Relaxed structures from a DFT study of interstitial Co at the 90° Shockley partial in Si (Fd-3m)

They can include metastable forms and reference structures, such as a clean host or a free molecule. Learned potentials proposed many of the starting structures, and made any amorphous part.

The defect in the dipole's cell (CoSi576, net moment 1 μB), relaxed in r2SCAN:
577
Lattice="18.8433 -18.9121 -0.0004 21.0148 18.9121 -0.0003 0 0 15.3992" pbc="T T T"
Si 16.46 -12.985 0.045
Si 23.083 -12.993 0.045
Si 18.674 -12.2 0.039
Si 25.255 -12.161 0.038
Si 11.931 -9.847 0.031
Si 14.17 -9.046 -0.001
Si 9.705 -5.787 0.047
Si 31.745 -2.842 0.046
Si 30.747 3.376 0.046
Si 30.723 5.794 0.036
Si 32.953 6.666 0.045
Si 26.256 9.056 0.003
Si 28.495 9.857 0.032
Si 15.164 12.176 0.029
Si 21.752 12.212 0.036
Si 17.339 13.007 0.036
Si 23.968 12.998 0.047
Si 21.008 -16.152 0.1
Si 16.56 -15.345 0.086
Si 7.474 -6.656 0.051
Si 9.695 -3.371 0.068
Si 5.066 -2.748 0.107
Si 35.364 2.766 0.096
Si 8.648 2.897 0.129
Si 4.341 3.567 0.101
Si 17.236 15.36 0.086
Si 23.869 15.358 0.09
Si 19.415 16.165 0.094
Si 37.954 -0.389 0.184
Si 2.483 0.403 0.19
Si 35.7 0.41 0.235
Si 31.455 -0.527 0.29
Si 4.74 -0.392 0.259
Si 9.092 0.619 0.532
Si 11.361 0.629 1.425
Si 28.916 -0.558 1.665
Si 15.743 -0.395 1.694
Si 24.653 0.406 1.723
Si 26.418 -3.598 1.812
Si 13.147 -3.473 1.825
Si 19.895 -3.542 1.832
Si 28.621 -2.889 1.813
Si 15.448 -2.741 1.821
Si 22.129 -2.736 1.826
Si 22.398 -0.386 1.772
Si 18.004 0.396 1.76
Si 18.286 2.745 1.818
Si 24.973 2.75 1.83
Si 11.777 2.91 1.785
Si 27.28 3.475 1.83
Si 13.992 3.595 1.804
Si 20.522 3.551 1.833
Si 14.055 5.934 1.843
Si 15.294 -9.838 1.928
Si 21.944 -9.847 1.919
Si 28.518 -9.8 1.869
Si 17.525 -9.055 1.918
Si 24.139 -9.043 1.911
Si 30.741 -6.806 1.881
Si 17.557 -6.692 1.877
Si 24.155 -6.701 1.872
Si 32.9 -5.954 1.946
Si 13.084 -5.853 1.879
Si 19.789 -5.901 1.87
Si 26.358 -5.932 1.854
Si 20.631 5.91 1.869
Si 27.341 5.858 1.884
Si 16.259 6.706 1.865
Si 22.865 6.7 1.88
Si 9.685 6.796 1.862
Si 16.28 9.05 1.903
Si 22.898 9.064 1.918
Si 11.905 9.793 1.871
Si 25.13 9.847 1.932
Si 18.476 9.856 1.914
Si 17.697 -16.141 2.019
Si 19.894 -15.349 2.017
Si 13.091 -13.016 1.977
Si 19.787 -12.994 1.97
Si 15.318 -12.209 1.964
Si 21.984 -12.2 1.964
Si 10.814 -9.025 1.957
Si 10.826 -6.62 1.959
Si 6.318 -5.887 1.981
Si 32.802 -3.613 1.995
Si 6.245 -3.514 2.019
Si 34.952 -2.75 2.004
Si 8.465 -2.649 2.029
Si 31.952 2.669 2.013
Si 5.439 2.767 2.036
Si 34.179 3.524 2.009
Si 7.568 3.659 2.041
Si 7.508 5.99 1.969
Si 29.599 6.625 1.953
Si 29.611 9.031 1.956
Si 18.438 12.211 1.955
Si 25.106 12.218 1.967
Si 20.637 13.004 1.966
Si 20.53 15.36 2.01
Si 22.729 16.152 2.022
Si 1.414 -0.4 2.108
Si 39.022 0.412 2.101
Si 34.573 -0.405 2.155
Si 5.808 0.421 2.207
Si 32.253 0.316 2.301
Si 8.088 -0.311 2.391
Si 12.375 -0.304 3.42
Si 25.679 -0.4 3.648
Si 14.669 0.405 3.594
Si 27.938 0.351 3.58
Si 29.648 -3.751 3.741
Si 25.413 -2.75 3.735
Si 12.024 -2.646 3.741
Si 19.076 -0.399 3.694
Si 21.329 0.41 3.703
Si 14.999 2.749 3.721
Si 17.221 3.54 3.746
Si 10.775 3.758 3.735
Si 18.637 -9.843 3.848
Si 25.224 -9.827 3.84
Si 20.851 -9.05 3.839
Si 27.42 -9.052 3.796
Si 14.168 -9.048 3.849
Si 14.196 -6.667 3.809
Si 20.879 -6.692 3.8
Si 27.419 -6.733 3.78
Si 29.637 -6.055 3.782
Si 16.451 -5.902 3.797
Si 23.093 -5.89 3.793
Si 16.55 -3.539 3.753
Si 23.192 -3.534 3.755
Si 18.811 -2.75 3.754
Si 28.381 2.683 3.772
Si 21.609 2.76 3.755
Si 23.872 3.549 3.761
Si 17.325 5.897 3.785
Si 23.972 5.911 3.802
Si 10.78 6.062 3.775
Si 13.001 6.735 3.775
Si 19.54 6.7 3.798
Si 26.228 6.674 3.815
Si 13.003 9.054 3.797
Si 19.571 9.059 3.834
Si 15.193 9.846 3.827
Si 21.786 9.851 3.847
Si 21.01 -16.152 3.949
Si 16.554 -15.349 3.934
Si 16.455 -12.989 3.894
Si 23.084 -12.993 3.895
Si 18.671 -12.203 3.888
Si 25.256 -12.16 3.888
Si 11.929 -9.848 3.881
Si 7.475 -6.657 3.9
Si 9.705 -5.787 3.896
Si 9.695 -3.371 3.917
Si 35.356 2.758 3.944
Si 30.724 3.382 3.911
Si 30.716 5.798 3.894
Si 32.948 6.665 3.897
Si 26.256 9.055 3.852
Si 28.495 9.856 3.881
Si 15.158 12.185 3.866
Si 21.753 12.211 3.885
Si 17.335 13.008 3.882
Si 23.969 12.997 3.897
Si 17.22 15.36 3.923
Si 23.87 15.357 3.938
Si 19.403 16.163 3.934
Si 31.764 -2.873 3.961
Si 5.067 -2.749 3.956
Si 37.927 -0.393 4.017
Si 2.487 0.403 4.037
Si 8.649 2.896 3.978
Si 4.342 3.567 3.951
Si 4.743 -0.393 4.108
Si 35.658 0.398 4.064
Si 31.283 -0.6 4.328
Si 9.093 0.619 4.382
Si 29.05 -0.624 5.342
Si 11.361 0.629 5.274
Si 15.744 -0.396 5.545
Si 28.641 -2.912 5.647
Si 22.393 -0.386 5.632
Si 18.006 0.396 5.613
Si 24.645 0.409 5.598
Si 11.777 2.91 5.635
Si 28.52 -9.799 5.718
Si 30.735 -6.788 5.714
Si 17.557 -6.691 5.727
Si 24.16 -6.696 5.722
Si 13.084 -5.853 5.729
Si 19.789 -5.901 5.721
Si 26.365 -5.928 5.702
Si 26.425 -3.59 5.667
Si 13.147 -3.473 5.674
Si 19.896 -3.541 5.684
Si 15.447 -2.741 5.671
Si 22.132 -2.737 5.679
Si 18.287 2.745 5.668
Si 24.966 2.754 5.687
Si 27.265 3.495 5.705
Si 13.992 3.594 5.654
Si 20.523 3.55 5.684
Si 14.055 5.932 5.695
Si 20.632 5.91 5.719
Si 27.335 5.872 5.744
Si 16.259 6.707 5.711
Si 22.866 6.699 5.732
Si 9.687 6.798 5.712
Si 16.279 9.053 5.746
Si 11.903 9.808 5.717
Si 13.092 -13.015 5.826
Si 19.787 -12.994 5.819
Si 15.319 -12.208 5.814
Si 21.984 -12.199 5.813
Si 15.294 -9.838 5.778
Si 21.946 -9.845 5.769
Si 17.525 -9.054 5.768
Si 10.814 -9.024 5.807
Si 24.141 -9.039 5.76
Si 10.826 -6.619 5.809
Si 32.912 -5.976 5.803
Si 6.318 -5.888 5.83
Si 7.509 5.991 5.819
Si 29.596 6.631 5.809
Si 29.609 9.036 5.808
Si 22.898 9.063 5.768
Si 25.131 9.844 5.782
Si 18.476 9.856 5.762
Si 18.437 12.211 5.8
Si 25.106 12.216 5.816
Si 20.636 13.004 5.813
Si 17.696 -16.142 5.865
Si 19.893 -15.35 5.864
Si 32.853 -3.643 5.868
Si 6.245 -3.515 5.868
Si 34.984 -2.756 5.868
Si 8.465 -2.649 5.878
Si 1.408 -0.4 5.947
Si 39.012 0.408 5.933
Si 31.958 2.661 5.866
Si 5.441 2.768 5.886
Si 34.181 3.525 5.858
Si 7.569 3.66 5.891
Si 20.527 15.36 5.852
Si 22.727 16.151 5.865
Si 34.609 -0.41 6.024
Si 5.812 0.422 6.055
Si 8.09 -0.312 6.24
Si 32.322 0.317 6.189
Si 12.373 -0.304 7.27
Si 28.053 0.31 7.341
Si 14.667 0.405 7.444
Si 19.079 -0.398 7.549
Si 25.756 -0.397 7.479
Si 27.422 -9.05 7.645
Si 27.423 -6.73 7.63
Si 29.642 -6.054 7.63
Si 16.451 -5.901 7.647
Si 23.098 -5.886 7.642
Si 29.646 -3.75 7.6
Si 16.549 -3.538 7.603
Si 23.202 -3.53 7.606
Si 18.809 -2.75 7.604
Si 25.426 -2.74 7.587
Si 12.023 -2.646 7.591
Si 21.334 0.41 7.564
Si 14.999 2.748 7.571
Si 28.401 2.657 7.611
Si 21.608 2.761 7.609
Si 17.22 3.541 7.595
Si 23.87 3.549 7.619
Si 10.774 3.758 7.585
Si 17.324 5.899 7.633
Si 10.78 6.063 7.625
Si 12.999 6.74 7.623
Si 19.539 6.701 7.647
Si 13.002 9.06 7.644
Si 16.459 -12.986 7.743
Si 23.085 -12.992 7.744
Si 18.674 -12.2 7.738
Si 25.257 -12.158 7.737
Si 11.93 -9.847 7.731
Si 18.639 -9.84 7.697
Si 25.225 -9.825 7.689
Si 14.169 -9.046 7.699
Si 20.854 -9.047 7.689
Si 14.197 -6.666 7.659
Si 20.884 -6.689 7.65
Si 9.704 -5.787 7.746
Si 30.72 5.8 7.743
Si 23.971 5.911 7.656
Si 26.226 6.676 7.675
Si 32.951 6.667 7.746
Si 19.57 9.059 7.683
Si 26.255 9.057 7.707
Si 15.199 9.835 7.678
Si 21.786 9.851 7.696
Si 28.494 9.859 7.733
Si 15.169 12.168 7.719
Si 21.752 12.211 7.733
Si 17.342 13.002 7.732
Si 23.968 12.997 7.745
Si 21.011 -16.152 7.796
Si 16.56 -15.346 7.782
Si 7.473 -6.655 7.751
Si 9.694 -3.371 7.767
Si 31.775 -2.885 7.807
Si 5.065 -2.749 7.804
Si 35.364 2.762 7.792
Si 8.649 2.897 7.828
Si 30.733 3.385 7.759
Si 4.343 3.568 7.799
Si 17.247 15.354 7.78
Si 23.868 15.357 7.785
Si 19.422 16.162 7.787
Si 37.954 -0.392 7.867
Si 2.489 0.403 7.876
Si 35.7 0.406 7.914
Si 4.743 -0.393 7.952
Si 31.333 -0.606 8.198
Si 9.091 0.618 8.232
Si 11.359 0.628 9.125
Si 29.088 -0.612 9.198
Si 15.741 -0.396 9.395
Si 24.702 0.4 9.438
Si 26.371 -5.92 9.55
Si 26.439 -3.582 9.52
Si 13.146 -3.472 9.524
Si 19.898 -3.539 9.532
Si 28.656 -2.896 9.507
Si 15.447 -2.741 9.521
Si 22.134 -2.734 9.525
Si 22.429 -0.386 9.477
Si 18.001 0.397 9.462
Si 18.284 2.747 9.519
Si 24.981 2.748 9.536
Si 11.777 2.91 9.484
Si 13.991 3.595 9.503
Si 20.521 3.552 9.536
Si 14.054 5.933 9.542
Si 15.297 -9.834 9.627
Si 21.949 -9.842 9.619
Si 28.52 -9.797 9.567
Si 17.528 -9.051 9.617
Si 24.144 -9.035 9.61
Si 30.738 -6.785 9.565
Si 17.56 -6.689 9.577
Si 24.165 -6.691 9.571
Si 32.92 -5.987 9.65
Si 13.084 -5.853 9.579
Si 19.792 -5.898 9.57
Si 27.285 3.47 9.551
Si 20.63 5.911 9.57
Si 27.344 5.855 9.593
Si 16.259 6.704 9.563
Si 22.864 6.701 9.583
Si 9.687 6.799 9.561
Si 16.282 9.048 9.6
Si 22.897 9.065 9.619
Si 11.904 9.81 9.567
Si 25.129 9.847 9.634
Si 18.478 9.854 9.613
Si 17.703 -16.139 9.713
Si 19.899 -15.346 9.713
Si 13.098 -13.01 9.675
Si 19.791 -12.991 9.668
Si 15.324 -12.204 9.663
Si 21.988 -12.196 9.662
Si 10.814 -9.023 9.657
Si 10.826 -6.619 9.659
Si 6.316 -5.886 9.681
Si 32.872 -3.658 9.705
Si 6.242 -3.514 9.718
Si 34.997 -2.758 9.713
Si 8.463 -2.649 9.728
Si 31.971 2.667 9.71
Si 5.439 2.768 9.735
Si 34.191 3.532 9.706
Si 7.568 3.66 9.74
Si 7.509 5.992 9.668
Si 29.599 6.632 9.657
Si 29.61 9.036 9.657
Si 18.442 12.208 9.652
Si 25.104 12.218 9.668
Si 20.64 13.002 9.664
Si 20.535 15.358 9.707
Si 22.733 16.151 9.718
Si 1.427 -0.399 9.794
Si 39.043 0.415 9.777
Si 34.653 -0.406 9.863
Si 5.805 0.421 9.905
Si 32.384 0.331 10.024
Si 8.085 -0.311 10.09
Si 12.372 -0.304 11.12
Si 25.783 -0.4 11.348
Si 28.104 0.281 11.254
Si 14.665 0.406 11.294
Si 25.419 -2.738 11.433
Si 12.023 -2.646 11.441
Si 19.083 -0.398 11.39
Si 21.34 0.409 11.399
Si 14.997 2.749 11.42
Si 17.219 3.541 11.446
Si 10.774 3.757 11.435
Si 18.641 -9.838 11.547
Si 25.228 -9.822 11.539
Si 14.171 -9.044 11.548
Si 20.855 -9.046 11.538
Si 27.424 -9.044 11.494
Si 14.198 -6.664 11.508
Si 20.885 -6.688 11.499
Si 27.428 -6.722 11.478
Si 29.645 -6.036 11.478
Si 16.452 -5.9 11.496
Si 23.099 -5.885 11.491
Si 29.676 -3.727 11.455
Si 16.551 -3.537 11.452
Si 23.199 -3.528 11.453
Si 18.812 -2.749 11.452
Si 28.415 2.642 11.473
Si 21.612 2.76 11.455
Si 23.876 3.545 11.464
Si 17.324 5.898 11.485
Si 23.973 5.909 11.502
Si 10.78 6.062 11.473
Si 12.999 6.738 11.472
Si 19.538 6.701 11.498
Si 26.229 6.67 11.52
Si 13.003 9.058 11.491
Si 19.57 9.06 11.535
Si 15.2 9.834 11.53
Si 21.785 9.852 11.548
Si 21.01 -16.151 11.648
Si 16.568 -15.34 11.631
Si 16.464 -12.981 11.593
Si 23.085 -12.991 11.594
Si 18.678 -12.197 11.587
Si 25.258 -12.157 11.587
Si 11.932 -9.844 11.58
Si 7.473 -6.655 11.601
Si 9.704 -5.787 11.596
Si 9.693 -3.371 11.617
Si 31.811 -2.88 11.635
Si 35.376 2.768 11.639
Si 30.741 3.39 11.601
Si 4.342 3.569 11.65
Si 30.725 5.802 11.589
Si 32.956 6.67 11.595
Si 26.256 9.053 11.554
Si 28.494 9.858 11.582
Si 15.172 12.166 11.571
Si 21.752 12.213 11.586
Si 17.345 13.001 11.582
Si 23.967 12.999 11.597
Si 17.244 15.352 11.633
Si 23.869 15.359 11.639
Si 19.422 16.161 11.639
Si 5.066 -2.748 11.656
Si 37.989 -0.389 11.705
Si 2.483 0.404 11.736
Si 35.756 0.416 11.741
Si 8.648 2.897 11.678
Si 4.739 -0.392 11.807
Si 31.421 -0.591 12.002
Si 9.089 0.618 12.082
Si 11.358 0.628 12.974
Si 29.232 -0.641 13.082
Si 15.743 -0.395 13.242
Si 22.413 -0.385 13.32
Si 18.005 0.396 13.307
Si 24.676 0.4 13.277
Si 11.776 2.91 13.334
Si 28.52 -9.798 13.415
Si 30.743 -6.791 13.402
Si 17.56 -6.687 13.426
Si 24.161 -6.696 13.421
Si 13.084 -5.853 13.428
Si 19.792 -5.897 13.419
Si 26.364 -5.923 13.397
Si 26.413 -3.586 13.366
Si 13.147 -3.472 13.374
Si 19.898 -3.539 13.381
Si 28.627 -2.927 13.351
Si 15.447 -2.74 13.37
Si 22.133 -2.734 13.374
Si 18.286 2.746 13.367
Si 24.98 2.746 13.384
Si 27.286 3.469 13.4
Si 13.991 3.595 13.353
Si 20.523 3.551 13.382
Si 14.054 5.934 13.393
Si 20.631 5.91 13.419
Si 27.342 5.854 13.441
Si 16.259 6.706 13.415
Si 22.865 6.7 13.43
Si 9.687 6.798 13.41
Si 11.905 9.805 13.415
Si 13.108 -12.998 13.524
Si 19.788 -12.992 13.519
Si 15.331 -12.196 13.513
Si 21.985 -12.198 13.513
Si 15.3 -9.829 13.477
Si 21.946 -9.845 13.469
Si 10.815 -9.024 13.506
Si 17.531 -9.049 13.467
Si 24.141 -9.039 13.459
Si 10.826 -6.619 13.509
Si 32.922 -5.983 13.501
Si 6.317 -5.886 13.531
Si 31.996 2.692 13.541
Si 7.508 5.992 13.518
Si 29.598 6.629 13.504
Si 29.61 9.034 13.506
Si 16.28 9.051 13.454
Si 22.898 9.064 13.468
Si 25.13 9.846 13.482
Si 18.477 9.856 13.465
Si 18.439 12.21 13.506
Si 25.105 12.218 13.517
Si 20.637 13.005 13.516
Si 17.698 -16.14 13.567
Si 19.895 -15.348 13.565
Si 32.853 -3.654 13.553
Si 6.243 -3.514 13.569
Si 34.989 -2.757 13.565
Si 8.464 -2.649 13.578
Si 39.022 0.412 13.647
Si 5.439 2.768 13.586
Si 34.207 3.549 13.553
Si 7.568 3.66 13.59
Si 20.532 15.361 13.561
Si 22.73 16.153 13.571
Si 1.414 -0.398 13.656
Si 34.73 -0.397 13.683
Si 5.806 0.421 13.757
Si 32.511 0.378 13.788
Si 8.086 -0.311 13.941
Si 12.374 -0.304 14.969
Si 28.018 0.289 15.058
Si 14.668 0.406 15.142
Co 29.557 -1.561 15.203
Si 19.078 -0.398 15.24
Si 25.736 -0.399 15.188
Si 21.332 0.409 15.247
Si 27.419 -9.056 15.344
Si 20.881 -6.69 15.349
Si 27.406 -6.736 15.328
Si 29.643 -6.117 15.338
Si 16.451 -5.901 15.346
Si 23.095 -5.889 15.341
Si 29.608 -3.834 15.307
Si 16.55 -3.538 15.302
Si 23.194 -3.532 15.304
Si 18.81 -2.75 15.302
Si 25.412 -2.742 15.286
Si 12.024 -2.646 15.291
Si 28.423 2.629 15.31
Si 14.998 2.749 15.27
Si 21.609 2.76 15.304
Si 17.22 3.541 15.295
Si 23.872 3.547 15.309
Si 10.774 3.758 15.285
Si 17.324 5.898 15.335
Si 10.78 6.063 15.324
Si 13 6.738 15.322
Si 19.539 6.701 15.347
Si 13.003 9.058 15.342
Si 18.639 -9.84 15.397
Si 25.222 -9.828 15.389
Si 20.853 -9.048 15.389
Si 14.197 -6.666 15.358
Si 23.972 5.91 15.351
Si 26.227 6.675 15.365
Si 19.57 9.059 15.385
Si 15.197 9.841 15.383
Si 21.786 9.852 15.397
